{"formula": "amorphous In-Ga-Zn-O (In:Ga:Zn = 1:1:2)", "case": "Zn atom (bonded to 4 O; 3.49 Å from the defect) at an O vacancy holding one H (charge +1; as H on metal; the missing O was bonded to 2 In and 2 Zn; nearest metals Zn at 1.7 Å, In at 2.2 Å, In at 2.5 Å, Zn at 2.7 Å and Ga at 3.2 Å)", "xc": "LAK on r2SCAN geometries", "remark": "such values missed their lab check; a learned potential made the glass", "⁶⁷Zn quadrupolar coupling constant C_Q [MHz]": -17.8}
{"formula": "amorphous Ga-Zn-O with Ga:Zn = 1:5", "case": "Zn atom (with a share of the trapped electrons; neighbours O at 1.97, 2.02 and 2.02 Å; nearest metal Zn at 2.32 Å; 2.17 Å from the defect) at an O vacancy holding one H (charge -1; as H on metal; the missing O was bonded to 5 Zn; nearest metals Zn at 2.0 Å, Zn at 2.0 Å, Zn at 2.2 Å, Zn at 2.4 Å and Zn at 2.5 Å)", "xc": "LAK on r2SCAN geometries", "remark": "such values missed their lab check; a learned potential made the glass; it may ionize in a larger cell; metals trap two of the electrons, and in HSE06 such forms are almost never as stable as charge +1", "⁶⁷Zn quadrupolar coupling constant C_Q [MHz]": -11.4, "asymmetry parameter of the nuclear quadrupole interaction": 0.80}
{"formula": "amorphous Ga-Zn-O with Ga:Zn = 1:1", "case": "Zn atom (with a share of the trapped electrons; neighbours O at 1.92, 1.96 and 2.11 Å; nearest metal Ga at 2.42 Å; 2.41 Å from the defect) at interstitial H (charge -1; as a hydroxyl; nearest metals Zn at 2.4 Å, Zn at 2.5 Å, Ga at 2.6 Å, Ga at 2.7 Å and Zn at 2.7 Å)", "xc": "HSE06 on r2SCAN geometries", "remark": "such values missed their lab check; a learned potential made the glass; metals trap two of the electrons; includes a lasting rearrangement of the glass", "⁶⁷Zn quadrupolar coupling constant C_Q [MHz]": -23.3, "asymmetry parameter of the nuclear quadrupole interaction": 0.59}
{"formula": "amorphous Ga-Zn oxide (Ga:Zn = 1:2)", "case": "Zn atom (bonded to 4 O at 1.93 to 1.99 Å) (the lower in coupling of 2 such), defect-free, quenched sample 6", "xc": "HSE06 on r2SCAN geometries", "remark": "such values missed their lab check; a learned potential made the glass; the sign means little, as η is near 1", "⁶⁷Zn quadrupolar coupling constant C_Q [MHz]": -13.5}
{"formula": "amorphous Ga-Zn-O with Ga:Zn = 5:1", "case": "Zn atom (bonded to 5 O; 3.30 Å from the defect) at an O vacancy (charge 0; the missing O was bonded to 3 Ga; nearest metals Ga at 1.2 Å, Ga at 1.7 Å, Ga at 2.6 Å, Ga at 3.1 Å and Ga at 3.1 Å)", "xc": "LAK on r2SCAN geometries", "remark": "such values missed their lab check; a learned potential made the glass; includes a lasting rearrangement of the glass; the sign means little, as η is near 1", "⁶⁷Zn quadrupolar coupling constant C_Q [MHz]": 12.4}
{"formula": "amorphous In-Ga-Zn-O (In:Ga:Zn = 1:3:6)", "case": "Zn atom (bonded to 4 O; 3.71 Å from the defect) at an O vacancy holding one H (charge -1; as H on metal; the missing O was bonded to 2 Ga and 2 Zn; nearest metals Zn at 1.8 Å, Zn at 2.2 Å, Ga at 2.7 Å, Ga at 3.1 Å and Ga at 3.4 Å)", "xc": "LAK on r2SCAN geometries", "remark": "such values missed their lab check; a learned potential made the glass; it may ionize in a larger cell; metals trap two of the electrons, and in HSE06 such forms are almost never as stable as charge +1", "⁶⁷Zn quadrupolar coupling constant C_Q [MHz]": 29.9}
{"formula": "amorphous In-Zn oxide (In:Zn = 1:5)", "case": "Zn atom (bonded to 4 O; 3.56 Å from the defect) at an O vacancy holding two H (charge 0; as two H on metals; the missing O was bonded to 4 Zn; nearest metals Zn at 1.9 Å, Zn at 1.9 Å, Zn at 2.3 Å, Zn at 2.4 Å and Zn at 3.1 Å)", "xc": "HSE06 on r2SCAN geometries", "remark": "such values missed their lab check; a learned potential made the glass", "⁶⁷Zn quadrupolar coupling constant C_Q [MHz]": 23.6}
{"formula": "amorphous In-Ga-Zn-O (In:Ga:Zn = 1:2:1)", "case": "Zn atom (bonded to 4 O; 3.94 Å from the defect) at an O vacancy (charge +2; the missing O was bonded to 1 In, 1 Ga and 1 Zn; nearest metals Ga at 1.9 Å, Zn at 2.1 Å, In at 3.0 Å, In at 3.1 Å and In at 3.4 Å)", "xc": "LAK on r2SCAN geometries", "remark": "such values missed their lab check; a learned potential made the glass; the structure isn't a minimum in HSE06; includes a lasting rearrangement of the glass", "⁶⁷Zn quadrupolar coupling constant C_Q [MHz]": 25.8}
{"formula": "amorphous In-Zn-O with In:Zn = 5:1", "case": "Zn atom (bonded to 4 O; 2.53 Å from the defect) at interstitial H (charge +1; as a hydroxyl; nearest metals Zn at 2.5 Å, In at 2.6 Å, In at 2.7 Å, In at 2.9 Å and In at 3.1 Å)", "xc": "HSE06 on r2SCAN geometries", "remark": "such values missed their lab check; a learned potential made the glass", "⁶⁷Zn quadrupolar coupling constant C_Q [MHz]": 36.7}
{"formula": "a-InGaZnO4 (cooling rate 3 K/ps)", "case": "Zn atom (bonded to 4 O; 2.18 Å from the defect) at an O vacancy (charge 0; the missing O was bonded to 2 In and 2 Zn; nearest metals In at 1.9 Å, In at 1.9 Å, Zn at 2.2 Å, Zn at 2.3 Å and Ga at 3.4 Å)", "xc": "LAK on r2SCAN geometries", "remark": "such values missed their lab check; a learned potential made the glass", "⁶⁷Zn quadrupolar coupling constant C_Q [MHz]": -25.5}
{"formula": "amorphous In-Zn-O with In:Zn = 1:2", "case": "Zn atom (bonded to 4 O and 1 H; to 4 O without the defect; 2.00 Å from the defect) at interstitial H (charge -1; as H on metal; nearest metals In at 1.9 Å, Zn at 2.0 Å, In at 2.2 Å, In at 3.2 Å and In at 3.2 Å)", "xc": "r²SCAN", "remark": "such values missed their lab check; a learned potential made the glass; usually not the lowest form at this charge", "⁶⁷Zn quadrupolar coupling constant C_Q [MHz]": -19.1, "asymmetry parameter of the nuclear quadrupole interaction": 0.81}
{"formula": "amorphous In-Zn-O with In:Zn = 2:1", "case": "Zn atom (bonded to 4 O; 2.61 Å from the defect) at interstitial H (charge -1; as a hydroxyl; nearest metals In at 2.4 Å, In at 2.5 Å, Zn at 2.6 Å, In at 2.7 Å and In at 2.8 Å)", "xc": "HSE06 on r2SCAN geometries", "remark": "such values missed their lab check; a learned potential made the glass; it may ionize in a larger cell; metals trap two of the electrons, and in HSE06 such forms are almost never as stable as charge +1; includes a lasting rearrangement of the glass", "⁶⁷Zn quadrupolar coupling constant C_Q [MHz]": 26.3}
{"formula": "amorphous In-Ga-Zn-O (In:Ga:Zn = 5:1:6)", "case": "Zn atom (bonded to 4 O; 2.30 Å from the defect) at an O vacancy with one H 3.3 Å away (charge -1; as H on metal; the missing O was bonded to 2 In and 2 Zn; the metals nearest to the vacant site are In at 1.6 Å, Zn at 1.8 Å, Zn at 2.0 Å, Zn at 2.3 Å and Zn at 3.6 Å)", "xc": "r²SCAN", "remark": "such values missed their lab check; a learned potential made the glass; it may ionize in a larger cell; metals trap two of the electrons, and in HSE06 such forms are almost never as stable as charge +1; the sign means little, as η is near 1", "⁶⁷Zn quadrupolar coupling constant C_Q [MHz]": 26.1, "asymmetry parameter of the nuclear quadrupole interaction": 0.95}
{"formula": "amorphous In-Ga-Zn-O (In:Ga:Zn = 1:4:1)", "case": "Zn atom (neighbours O at 2.00, 2.01 and 2.06 Å; H at 1.64 Å; nearest metal Ga at 2.74 Å; 1.64 Å from the defect) at interstitial H (charge -1; as H on metal; nearest metals Zn at 1.6 Å, Ga at 1.8 Å, Ga at 2.4 Å, Ga at 2.8 Å and Ga at 2.9 Å)", "xc": "LAK on r2SCAN geometries", "remark": "such values missed their lab check; a learned potential made the glass; usually not the lowest form at this charge; includes a lasting rearrangement of the glass; the sign means little, as η is near 1", "⁶⁷Zn quadrupolar coupling constant C_Q [MHz]": 24.0, "asymmetry parameter of the nuclear quadrupole interaction": 1}
{"formula": "amorphous In-Zn-O with In:Zn = 1:1", "case": "Zn atom (bonded to 4 O; 3.50 Å from the defect) at interstitial H (charge -1; as H on metal; nearest metals Zn at 1.6 Å, Zn at 1.7 Å, In at 3.3 Å, Zn at 3.5 Å and In at 3.6 Å)", "xc": "HSE06 on r2SCAN geometries", "remark": "such values missed their lab check; a learned potential made the glass; usually not the lowest form at this charge; the sign means little, as η is near 1", "⁶⁷Zn quadrupolar coupling constant C_Q [MHz]": -14.4}
{"formula": "amorphous In-Ga-Zn oxide (In:Ga:Zn = 2:3:1)", "case": "Zn atom (bonded to 4 O at 1.91 to 1.99 Å), defect-free, quenched sample 4", "xc": "r²SCAN", "remark": "such values missed their lab check; a learned potential made the glass", "⁶⁷Zn quadrupolar coupling constant C_Q [MHz]": 5.0, "asymmetry parameter of the nuclear quadrupole interaction": 0.63}
{"formula": "amorphous In-Ga-Zn-O (In:Ga:Zn = 2:1:2)", "case": "Zn atom (bonded to 4 O; 3.24 Å from the defect) at interstitial H (charge -1; as H on metal; nearest metals Zn at 1.7 Å, Ga at 2.0 Å, Zn at 2.0 Å, Ga at 3.1 Å and Zn at 3.2 Å)", "xc": "r²SCAN", "remark": "such values missed their lab check; a learned potential made the glass; usually not the lowest form at this charge", "⁶⁷Zn quadrupolar coupling constant C_Q [MHz]": -18.3, "asymmetry parameter of the nuclear quadrupole interaction": 0.79}
{"formula": "amorphous In-Zn-O with In:Zn = 1:3", "case": "Zn atom (bonded to 4 O; to 3 O without the defect; 3.62 Å from the defect) at an O vacancy with one H 2.1 Å away (charge -1; as H on metal; the missing O was bonded to 2 In and 2 Zn; the metals nearest to the vacant site are Zn at 1.7 Å, In at 2.0 Å, Zn at 2.3 Å, In at 2.6 Å and Zn at 2.6 Å)", "xc": "LAK on r2SCAN geometries", "remark": "such values missed their lab check; a learned potential made the glass; it may ionize in a larger cell; metals trap two of the electrons, and in HSE06 such forms are almost never as stable as charge +1", "⁶⁷Zn quadrupolar coupling constant C_Q [MHz]": 37.5}
{"formula": "amorphous In-Ga-Zn-O (In:Ga:Zn = 1:3:2)", "case": "Zn atom (bonded to 4 O; to 3 O without the defect; 3.36 Å from the defect) at interstitial H (charge +1; as a hydroxyl; nearest metals Ga at 2.4 Å, Zn at 2.6 Å, Ga at 2.7 Å, Ga at 2.9 Å and Zn at 3.0 Å)", "xc": "LAK on r2SCAN geometries", "remark": "such values missed their lab check; a learned potential made the glass", "⁶⁷Zn quadrupolar coupling constant C_Q [MHz]": -36.4}
{"formula": "amorphous Ga-Zn-O with Ga:Zn = 2:1", "case": "Zn atom (bonded to 4 O; 3.92 Å from the defect) at interstitial H (charge -1; as a hydroxyl; nearest metals Ga at 2.4 Å, Ga at 2.4 Å, Ga at 2.7 Å, Zn at 2.8 Å and Ga at 3.1 Å)", "xc": "r²SCAN", "remark": "such values missed their lab check; a learned potential made the glass; metals trap two of the electrons; includes a lasting rearrangement of the glass", "⁶⁷Zn quadrupolar coupling constant C_Q [MHz]": -11.6, "asymmetry parameter of the nuclear quadrupole interaction": 0.64}
{"formula": "amorphous In-Ga-Zn-O (In:Ga:Zn = 10:1:1)", "case": "Zn atom (neighbours O at 1.91, 2.02 and 2.03 Å; H at 1.54 Å; nearest metal Ga at 3.04 Å; 1.54 Å from the defect) at an O vacancy with one H 3.3 Å away (charge -1; as H on metal; the missing O was bonded to 2 Ga and 1 Zn; the metals nearest to the vacant site are Ga at 1.6 Å, In at 2.0 Å, Ga at 2.2 Å, Zn at 3.3 Å and In at 3.7 Å)", "xc": "HSE06 on r2SCAN geometries", "remark": "such values missed their lab check; a learned potential made the glass; it may ionize in a larger cell; metals trap two of the electrons, and in HSE06 such forms are almost never as stable as charge +1; includes a lasting rearrangement of the glass", "⁶⁷Zn quadrupolar coupling constant C_Q [MHz]": 29.5, "asymmetry parameter of the nuclear quadrupole interaction": 0.54}
{"formula": "amorphous In-Ga-Zn oxide (In:Ga:Zn = 3:2:1)", "case": "Zn atom (bonded to 4 O and 1 H; to 4 O without the defect; 2.00 Å from the defect) at interstitial H (charge -1; as H on metal; nearest metals In at 1.8 Å, Ga at 2.0 Å, Zn at 2.0 Å, Ga at 2.8 Å and Ga at 3.1 Å)", "xc": "HSE06 on r2SCAN geometries", "remark": "such values missed their lab check; a learned potential made the glass; usually not the lowest form at this charge", "⁶⁷Zn quadrupolar coupling constant C_Q [MHz]": -13.6}
{"formula": "amorphous In-Ga-Zn-O (In:Ga:Zn = 1:1:4)", "case": "Zn atom (with a share of the trapped electrons; neighbours O at 2.03, 2.14, 2.21 and 2.49 Å; nearest metal Zn at 2.58 Å; 1.62 Å from the defect) at an O vacancy (charge 0; the missing O was bonded to 3 Zn; nearest metals Zn at 1.6 Å, Zn at 1.7 Å, Zn at 2.1 Å, Zn at 3.0 Å and Zn at 3.0 Å)", "xc": "HSE06 on r2SCAN geometries", "remark": "such values missed their lab check; a learned potential made the glass", "⁶⁷Zn quadrupolar coupling constant C_Q [MHz]": 17.1, "asymmetry parameter of the nuclear quadrupole interaction": 0.66}